First-principles data

Compound	Space group	Functional	Result
Nb4Co2N	Fd-3m	r2SCAN meta-GGA	quadrupole coupling size (N) 0.037 MHz; highest NQR line (N) 0.027 MHz
CdAlAsSe	R3m	r²SCAN+rVV10	elastic constant (C11) 105 GPa; elastic constant (C12) 42.8 GPa; elastic constant (C13) 40.7 GPa; elastic constant (C33) 126 GPa; elastic constant (C44) 23.4 GPa; elastic constant (C14) -9.0 GPa
Pd3Pt3In	P63/m	r2SCAN meta-GGA	states at the Fermi level 1.33 per eV per atom
RhPt2Zn	Cmmm	r2SCAN meta-GGA	elastic constant (C11) 365 GPa; elastic constant (C12) 216 GPa; elastic constant (C13) 137 GPa; elastic constant (C22) 327 GPa; elastic constant (C23) 170 GPa; elastic constant (C33) 422 GPa
Sr3LaMg8	R3m	r2SCAN meta-GGA	plasma frequency 3.02 eV; rms Fermi velocity 3.75 ×10⁵ m/s; resistivity times mean free path 21.7 ×10⁻¹⁶ Ω m²; lowest plasma frequency 2.89 eV; highest plasma frequency 3.09 eV; resistivity times mean free path along best axis 20.5 ×10⁻¹⁶ Ω m²
Zr2Rh3Zn2	C2/m	r2SCAN meta-GGA	mean Bader basin volume (Zr) 13.2 Å³; mean Bader basin volume (Rh) 19.8 Å³; mean Bader basin volume (Zn) 14.2 Å³
PtAgAu6	P4/mmm	r2SCAN meta-GGA	permittivity at 633 nm (ε1) -9.1; permittivity at 633 nm (ε2) 11
C10H8N6O4Tl2	P21/c	HSE06 hybrid DFT	calculated band gap 3.28 eV